Computed values

crystal, theory, stretched Al-C bond length in the TS geometry (bond breaking) [Å], "ν‡ (magnitude of the imaginary frequency, fixed slab) [cm-1]", "Q_ads^TS (Bader, net) [e]", change in forward activation energy on including zero-point energy [eV]
reaction Al(CH3)(Cp)* → Al(CH3)* + (Cp)* on Al/Ru-terminated RuAl(110), rev-vdW-DF2, 2.73, 121, 0.27, -0.02